First-principles data

Formula & System & Functional & Remark & Lowest non-acoustic phonon frequency at the gamma point (40-atom cell, LO-TO splitting omitted) [cm^-1] & Highest optical phonon frequency at q = 0 (40-atom cell, no non-analytical correction) [cm^-1] \\
\hline
a (001) superlattice of perovskite BaTiO3 and BaZrO3 & 1 and 1 cation planes in turn, stress-free, space group Amm2 & DFT-PBEsol & not checked against measurements; its symmetry isn't settled; a negative frequency is imaginary & -26 & 812 \\